Calculated properties

With HSE, we obtain for a Ge atom occupying a La lattice site in hexagonal La2O3 (P-3m1) (net spin moment: 1 μB for charge 0, 0 μB for charge -1, metastable defect configuration for charge 0) (remark: one charge is never the lowest (negative U); such barriers missed their lab check, and real ones can be far lower) a classical capture barrier from the configuration-coordinate curves (electron capture at charge 0) of 0.48 eV and a Marcus capture barrier (electron capture at charge 0) of 0.48 eV. Calculations on anatase TiO2 (I41/amd) with H/(H+O) = 3.12% (1.8×10²¹ cm⁻³) (periodically doped with neutral impurities, r2SCAN cell parameters from before doping, excluding SOC) with r²SCAN (remark: not checked against measurements) yield a Fermi level above the conduction band edge (undoped host with as many electrons in jellium) of 0.450 eV.